DFT results

An H atom (of a hydroxyl; nearest O at 0.974 and 1.84 Å; its O has Zn at 1.91 Å (which has 4 O), In at 2.29 Å (6 O)) at an O vacancy holding two H (charge +2; as one H on metal and a hydroxyl; the missing O was bonded to 4 In; nearest metals In at 2.1 Å, In at 2.3 Å, In at 2.3 Å, In at 2.7 Å and Zn at 3.7 Å) in amorphous In-Zn oxide (In:Zn = 2:1) was studied in r2SCAN (remark: such values missed their lab check, which had only other elements; a learned potential made the glass), where its nuclear quadrupole coupling constant C_Q of ²H equals 0.260 MHz and its electric field gradient asymmetry parameter equals 0.08. Within LAK on r²SCAN geometries, an H atom (of a hydroxyl; nearest O at 0.967 and 2.26 Å; its O has In at 2.18 Å (which has 6 O), In at 2.19 Å (6 O)) at an O vacancy holding two H (charge +2; as one H on metal and a hydroxyl; the missing O was bonded to 2 In and 2 Zn; nearest metals Zn at 1.9 Å, In at 2.4 Å, Zn at 2.7 Å, In at 2.7 Å and Zn at 3.1 Å) in amorphous ternary oxide containing indium and zinc in a mole ratio of 1 to 2 (remark: such values missed their lab check, which had only other elements; a learned potential made the glass) is found to have a nuclear quadrupole coupling constant C_Q of ²H of 0.297 MHz and an electric field gradient asymmetry parameter of 0.06. Within HSE06 on r²SCAN geometries, an H atom (neighbours In at 1.95 Å (which has 5 O), In at 1.98 Å (5 O), In at 2.18 Å (5 O); nearest O at 2.74 and 2.74 Å) at an O vacancy holding one H (charge +1; as H on metal; the missing O was bonded to 3 In; nearest metals In at 1.9 Å, In at 2.0 Å, In at 2.1 Å, In at 3.6 Å and In at 3.7 Å) in amorphous ternary oxide containing indium and zinc in a mole ratio of 5 to 1 (remark: such values missed their lab check, which had only other elements; a learned potential made the glass) is found to have a nuclear quadrupole coupling constant C_Q of ²H of 0.042 MHz and an electric field gradient asymmetry parameter of 0.89. An H atom (neighbours Ga at 1.53 Å (which has 3 O); nearest O at 2.35 and 2.58 Å) at an O vacancy holding one H (charge -1; as H on metal; the missing O was bonded to 2 Ga and 1 Zn; nearest metals Ga at 1.6 Å, Zn at 1.7 Å, Ga at 1.9 Å, Ga at 2.9 Å and Zn at 3.4 Å) in amorphous In-Ga-Zn oxide (In:Ga:Zn = 1:3:2) was studied in r2SCAN (remark: such values missed their lab check, which had only other elements; a learned potential made the glass; it may ionize in a larger cell; metals trap two of the electrons, and in HSE06 such forms are almost never as stable as charge +1), where its nuclear quadrupole coupling constant C_Q of ²H equals 0.080 MHz and its electric field gradient asymmetry parameter equals 0.08. Within r2SCAN, an H atom (neighbours Ga at 1.63 Å (which has 4 O), Ga at 1.81 Å (4 O); nearest O at 2.31 and 2.47 Å) at an O vacancy with one H 2.1 Å away (charge -1; as H on metal; the missing O was bonded to 3 Ga; the metals nearest to the vacant site are Ga at 1.5 Å, Ga at 1.7 Å, Ga at 2.5 Å, Ga at 3.5 Å and Zn at 3.5 Å) in amorphous ternary oxide containing gallium and zinc in a mole ratio of 5 to 1 (remark: such values missed their lab check, which had only other elements; a learned potential made the glass; metals trap two of the electrons) is found to have a nuclear quadrupole coupling constant C_Q of ²H of 0.072 MHz and an electric field gradient asymmetry parameter of 0.34. An H atom (of a hydroxyl; nearest O at 0.967 and 2.19 Å; its O has In at 2.15 Å (which has 5 O), In at 2.30 Å (7 O), In at 2.56 Å (7 O)) at interstitial H (charge -1; as a hydroxyl; nearest metals In at 2.6 Å, In at 2.6 Å, Ga at 2.8 Å, Ga at 2.9 Å and In at 2.9 Å) in amorphous ternary oxide containing indium and gallium in a mole ratio of 2 to 1 was studied in LAK on r²SCAN geometries (remark: such values missed their lab check, which had only other elements; a learned potential made the glass; it may ionize in a larger cell; metals trap two of the electrons, and in HSE06 such forms are almost never as stable as charge +1; includes a lasting rearrangement of the glass), where its nuclear quadrupole coupling constant C_Q of ²H equals 0.294 MHz and its electric field gradient asymmetry parameter equals 0.04. Within LAK on r²SCAN geometries, an H atom (neighbours Ga at 1.63 Å (which has 3 O), Zn at 1.76 Å (4 O); nearest O at 2.52 and 2.69 Å) at interstitial H (charge -1; as H on metal; nearest metals Ga at 1.6 Å, Zn at 1.8 Å, Ga at 3.0 Å, Ga at 3.1 Å and Ga at 3.2 Å) in amorphous ternary oxide containing gallium and zinc in a mole ratio of 2 to 1 (remark: such values missed their lab check, which had only other elements; a learned potential made the glass; usually not the lowest form at this charge; includes a lasting rearrangement of the glass) is found to have a nuclear quadrupole coupling constant C_Q of ²H of 0.091 MHz and an electric field gradient asymmetry parameter of 0.05. Within LAK on r²SCAN geometries, an H atom (neighbours Zn at 1.53 Å (which has 2 O); nearest O at 3.10 and 3.13 Å) at an O vacancy with one H 3.0 Å away (charge -1; as H on metal; the missing O was bonded to 2 In and 1 Zn; the metals nearest to the vacant site are In at 1.4 Å, In at 2.4 Å, Zn at 2.6 Å, Ga at 3.1 Å and In at 3.7 Å) in amorphous InGaZnO4 of low density (4.75 g/cm³) (remark: such values missed their lab check, which had only other elements; a learned potential made the glass; metals trap two of the electrons, and in HSE06 such forms are almost never as stable as charge +1) is found to have a nuclear quadrupole coupling constant C_Q of ²H of 0.077 MHz and an electric field gradient asymmetry parameter of 0.03. An H atom (neighbours In at 1.84 Å (which has 4 O), In at 1.93 Å (5 O); nearest O at 2.61 and 2.64 Å; H at 2.09 Å) at an O vacancy holding two H (charge 0; as two H on metals; the missing O was bonded to 3 In and 1 Zn; nearest metals In at 2.2 Å, Zn at 2.2 Å, In at 2.3 Å, In at 2.5 Å and Ga at 3.2 Å) in amorphous In-Ga-Zn oxide (In:Ga:Zn = 4:1:1) was studied in HSE06 on r²SCAN geometries (remark: such values missed their lab check, which had only other elements; a learned potential made the glass), where its nuclear quadrupole coupling constant C_Q of ²H equals 0.049 MHz and its electric field gradient asymmetry parameter equals 0.50. An H atom (neighbours In at 1.79 Å (which has 4 O); nearest O at 2.51 and 2.52 Å) at interstitial H (charge -1; as H on metal; nearest metals In at 1.8 Å, Ga at 2.3 Å, In at 2.9 Å, In at 2.9 Å and In at 3.7 Å) in In-Ga-Zn oxide (amorphous, 10:1:1 metal atomic ratio) was studied in HSE06 on r²SCAN geometries (remark: such values missed their lab check, which had only other elements; a learned potential made the glass; usually not the lowest form at this charge), where its nuclear quadrupole coupling constant C_Q of ²H equals 0.055 MHz and its electric field gradient asymmetry parameter equals 0.12. An H atom (of a hydroxyl; nearest O at 1.002 and 1.67 Å; its O has Ga at 1.87 Å (which has 4 O), Zn at 1.94 Å (4 O)) at interstitial H (charge -1; as a hydroxyl; nearest metals Ga at 2.3 Å, Zn at 2.4 Å, In at 3.0 Å, Ga at 3.1 Å and In at 3.1 Å) in In-Ga-Zn oxide (amorphous, 1:1:2 metal atomic ratio) was studied in HSE06 on r²SCAN geometries (remark: such values missed their lab check, which had only other elements; a learned potential made the glass; it may ionize in a larger cell; metals trap two of the electrons, and in HSE06 such forms are almost never as stable as charge +1), where its nuclear quadrupole coupling constant C_Q of ²H equals 0.187 MHz and its electric field gradient asymmetry parameter equals 0.15. Within LAK on r²SCAN geometries, an H atom (neighbours Zn at 1.75 Å (which has 3 O), Zn at 1.94 Å (4 O), Zn at 2.05 Å (4 O); nearest O at 2.58 and 2.76 Å) at an O vacancy holding one H (charge -1; as H on metal; the missing O was bonded to 1 In and 3 Zn; nearest metals Zn at 1.7 Å, Zn at 1.9 Å, In at 2.0 Å, Zn at 2.1 Å and Zn at 3.3 Å) in In-Ga-Zn oxide (amorphous, 3:1:2 metal atomic ratio) (remark: such values missed their lab check, which had only other elements; a learned potential made the glass; it may ionize in a larger cell; metals trap two of the electrons, and in HSE06 such forms are almost never as stable as charge +1) is found to have a nuclear quadrupole coupling constant C_Q of ²H of 0.043 MHz and an electric field gradient asymmetry parameter of 0.52. Within r2SCAN, an H atom (of a hydroxyl; nearest O at 0.988 and 1.81 Å; its O has Ga at 1.91 Å (which has 4 O), Ga at 1.98 Å (4 O)) at interstitial H (charge -1; as a hydroxyl; nearest metals Ga at 2.5 Å, Ga at 2.5 Å, Ga at 2.7 Å, Ga at 2.9 Å and Zn at 2.9 Å) in In-Ga-Zn oxide (amorphous, 1:4:1 metal atomic ratio) (remark: such values missed their lab check, which had only other elements; a learned potential made the glass; metals trap two of the electrons, and in HSE06 such forms are almost never as stable as charge +1; includes a lasting rearrangement of the glass) is found to have a nuclear quadrupole coupling constant C_Q of ²H of 0.221 MHz and an electric field gradient asymmetry parameter of 0.12. Within r2SCAN, an H atom (neighbours In at 1.94 Å (which has 5 O), In at 2.23 Å (5 O), In at 2.24 Å (5 O); nearest O at 2.61 and 2.65 Å) at an O vacancy holding two H (charge +2; as one H on metal and a hydroxyl; the missing O was bonded to 3 In and 1 Ga; nearest metals In at 2.1 Å, In at 2.2 Å, Ga at 2.4 Å, In at 2.4 Å and Ga at 3.7 Å) in In-Ga-Zn oxide (amorphous, 3:2:1 metal atomic ratio) (remark: such values missed their lab check, which had only other elements; a learned potential made the glass) is found to have a nuclear quadrupole coupling constant C_Q of ²H of 0.020 MHz and an electric field gradient asymmetry parameter of 0.47. An H atom (neighbours Zn at 1.67 Å (which has 3 O), In at 1.97 Å (6 O); nearest O at 2.64 and 2.68 Å) at interstitial H (charge -1; as H on metal; nearest metals Zn at 1.7 Å, In at 2.0 Å, Zn at 2.8 Å, In at 3.3 Å and Zn at 3.4 Å) in In-Ga-Zn oxide (amorphous, 1:1:4 metal atomic ratio) was studied in HSE06 on r²SCAN geometries (remark: such values missed their lab check, which had only other elements; a learned potential made the glass; usually not the lowest form at this charge), where its nuclear quadrupole coupling constant C_Q of ²H equals 0.067 MHz and its electric field gradient asymmetry parameter equals 0.15. Within r2SCAN, an H atom (of a hydroxyl; nearest O at 0.965 and 2.26 Å; its O has Ga at 1.95 Å (which has 5 O), Ga at 2.18 Å (5 O)) at interstitial H (charge -1; as a hydroxyl; nearest metals Ga at 2.6 Å, Ga at 2.7 Å, Ga at 2.8 Å, Ga at 2.9 Å and Ga at 3.0 Å) in amorphous In-Ga oxide (In:Ga = 1:5) (remark: such values missed their lab check, which had only other elements; a learned potential made the glass; metals trap two of the electrons, and in HSE06 such forms are almost never as stable as charge +1; includes a lasting rearrangement of the glass) is found to have a nuclear quadrupole coupling constant C_Q of ²H of 0.296 MHz and an electric field gradient asymmetry parameter of 0.04. Within r2SCAN, an H atom (neighbours In at 1.79 Å (which has 5 O), In at 1.86 Å (4 O); nearest O at 2.42 and 2.47 Å) at an O vacancy holding two H (charge 0; as two H on metals; the missing O was bonded to 1 In, 2 Ga and 1 Zn; nearest metals Ga at 1.7 Å, Zn at 1.8 Å, In at 2.2 Å, Ga at 3.1 Å and In at 3.7 Å) in In-Ga-Zn oxide (amorphous, 2:1:1 metal atomic ratio) (remark: such values missed their lab check, which had only other elements; a learned potential made the glass) is found to have a nuclear quadrupole coupling constant C_Q of ²H of 0.076 MHz and an electric field gradient asymmetry parameter of 0.33. An H atom (neighbours Ga at 1.63 Å (which has 3 O), In at 1.96 Å (4 O); nearest O at 2.59 and 2.60 Å) at interstitial H (charge -1; as H on metal; nearest metals Ga at 1.6 Å, In at 2.0 Å, Zn at 3.0 Å, Ga at 3.1 Å and In at 3.5 Å) in amorphous In-Ga-Zn oxide (In:Ga:Zn = 2:3:1) was studied in r2SCAN (remark: such values missed their lab check, which had only other elements; a learned potential made the glass; usually not the lowest form at this charge; includes a lasting rearrangement of the glass), where its nuclear quadrupole coupling constant C_Q of ²H equals 0.070 MHz and its electric field gradient asymmetry parameter equals 0.32. An H atom (neighbours Ga at 1.63 Å (which has 3 O), Zn at 1.90 Å (3 O); nearest O at 2.84 and 2.92 Å) at an O vacancy holding one H (charge +1; as H on metal; the missing O was bonded to 1 Ga and 2 Zn; nearest metals Ga at 1.7 Å, Zn at 2.0 Å, Zn at 2.2 Å, Zn at 2.9 Å and Zn at 3.8 Å) in amorphous ternary oxide containing gallium and zinc in a mole ratio of 1 to 1 was studied in LAK on r²SCAN geometries (remark: such values missed their lab check, which had only other elements; a learned potential made the glass), where its nuclear quadrupole coupling constant C_Q of ²H equals 0.068 MHz and its electric field gradient asymmetry parameter equals 0.31. An H atom (neighbours Zn at 1.60 Å (which has 2 O), Zn at 1.70 Å (3 O); nearest O at 2.17 and 2.61 Å) at an O vacancy with one H 2.5 Å away (charge -1; as H on metal; the missing O was bonded to 1 In and 3 Zn; the metals nearest to the vacant site are Zn at 1.5 Å, Zn at 1.7 Å, In at 2.1 Å, Zn at 2.1 Å and Zn at 3.1 Å) in amorphous ternary oxide containing indium and zinc in a mole ratio of 1 to 3 was studied in HSE06 on r²SCAN geometries (remark: such values missed their lab check, which had only other elements; a learned potential made the glass; it may ionize in a larger cell; metals trap two of the electrons, and in HSE06 such forms are almost never as stable as charge +1), where its nuclear quadrupole coupling constant C_Q of ²H equals 0.066 MHz and its electric field gradient asymmetry parameter equals 0.44. Within HSE06 on r²SCAN geometries, an H atom (of a hydroxyl; nearest O at 0.979 and 2.00 Å; its O has Ga at 1.82 Å (which has 4 O), Ga at 2.04 Å (4 O)) at interstitial H (charge -1; as a hydroxyl; nearest metals Ga at 2.4 Å, Ga at 2.6 Å, Ga at 3.0 Å, Ga at 3.4 Å and Ga at 3.4 Å) in amorphous Ga2O3 (remark: such values missed their lab check, which had only other elements; a learned potential made the glass; metals trap two of the electrons; includes a lasting rearrangement of the glass) is found to have a nuclear quadrupole coupling constant C_Q of ²H of 0.255 MHz and an electric field gradient asymmetry parameter of 0.07. An H atom (neighbours In at 1.91 Å (which has 4 O), In at 2.04 Å (5 O); nearest O at 2.72 and 2.77 Å) at an O vacancy holding one H (charge +1; as H on metal; the missing O was bonded to 4 In; nearest metals In at 2.1 Å, In at 2.2 Å, In at 2.6 Å, In at 2.6 Å and In at 3.7 Å) in In-Ga-Zn oxide (amorphous, 3:1:1 metal atomic ratio) was studied in LAK on r²SCAN geometries (remark: such values missed their lab check, which had only other elements; a learned potential made the glass), where its nuclear quadrupole coupling constant C_Q of ²H equals 0.048 MHz and its electric field gradient asymmetry parameter equals 0.24. Within r2SCAN, an H atom (of a hydroxyl; nearest O at 0.980 and 1.89 Å; its O has Ga at 1.92 Å (which has 4 O), Zn at 1.98 Å (4 O)) at interstitial H (charge -1; as a hydroxyl; nearest metals Zn at 2.4 Å, Ga at 2.4 Å, Ga at 2.6 Å, Ga at 2.8 Å and Zn at 3.1 Å) in In-Ga-Zn oxide (amorphous, 1:3:6 metal atomic ratio) (remark: such values missed their lab check, which had only other elements; a learned potential made the glass; metals trap two of the electrons, and in HSE06 such forms are almost never as stable as charge +1) is found to have a nuclear quadrupole coupling constant C_Q of ²H of 0.246 MHz and an electric field gradient asymmetry parameter of 0.06. Within r2SCAN, an H atom (neighbours Ga at 1.88 Å (which has 5 O), In at 1.92 Å (4 O), In at 2.25 Å (5 O); nearest O at 2.47 and 2.48 Å) at an O vacancy holding one H (charge -1; as H on metal; the missing O was bonded to 3 In and 1 Ga; nearest metals In at 1.9 Å, In at 2.0 Å, Ga at 2.1 Å, In at 2.7 Å and Ga at 3.7 Å) in amorphous ternary oxide containing indium and gallium in a mole ratio of 3 to 1 (remark: such values missed their lab check, which had only other elements; a learned potential made the glass; it may ionize in a larger cell; metals trap two of the electrons, and in HSE06 such forms are almost never as stable as charge +1) is found to have a nuclear quadrupole coupling constant C_Q of ²H of 0.049 MHz and an electric field gradient asymmetry parameter of 0.38.